First-principles data

HSE06 gives a vacancy of Si in 4H-SiC [P63mc] (4H polytype, charge -2, spin 1, on the quasi-cubic site of Si, about Cs symmetry, nucleus: C with 4 Si at 1.87 to 1.91 Å, 2.95 Å from the atom with the most spin, mean of 2 alike) (remark: not fully relaxed) a smallest-magnitude principal value of the ¹³C hyperfine tensor of 7.67 MHz, a ¹³C hyperfine tensor eigenvalue with the second-largest absolute value of 7.73 MHz, a largest-magnitude principal value of the ¹³C hyperfine tensor of 13.0 MHz and a core-polarization correction to the ¹³C Fermi-contact hyperfine coupling of -1.64 MHz.
HSE06 predicts that a Ti substitutional in diamond (carbon) (charge -1, spin 1/2, about D2d symmetry, nucleus: C with 4 C at 1.54 to 1.56 Å, 2.95 Å from the atom with the most spin, mean of 8 alike) has a smallest-magnitude principal value of the ¹³C hyperfine tensor of 1.86 MHz, a ¹³C hyperfine tensor eigenvalue with the second-largest absolute value of 2.05 MHz, a largest-magnitude principal value of the ¹³C hyperfine tensor of 4.00 MHz and a core-polarization correction to the ¹³C Fermi-contact hyperfine coupling of 0.20 MHz.